Calculated properties

Task: estimate the DFT-PBEsol result for a (010)-oriented surface of monoclinic AlGa$_{3}$As$_{4}$ in Cm (6.0 Å film).
Answer: ionization potential 5.31 eV

Task: estimate the DFT (LDA) result for an atomically thin sheet of rhombohedral MnBi$_{2}$Se$_{2}$Te$_{2}$ in R$\bar{3}$m (2 layers).
Answer: ionization potential 4.79 eV